Simulation summary

Crystal & System & Functional & Remark & ΔE$_{rxn}$ of O vacancy filling (½F$_2$ reference, charge 0 → +1, E$_F$ = E$_C$, negative when favored) [eV] & ΔE$_{rxn}$ of O vacancy filling (½F$_2$ reference, charge +2 → +1, E$_F$ = E$_C$, negative when favored) [eV] \\
\hline
substitutional fluorine impurity (F_O) in amorphous InGaZnO$_4$ prepared by melt quenching at 3 K/ps & on the oxygen site formerly bound to gallium at 1.85 Å, zinc at 1.96 Å and indium at 2.16 and 2.38 Å & HSE06 (relaxed in HSE06) & a learned potential made the glass; not checked against measurements; one site in one model & -3.63 & -5.33 \\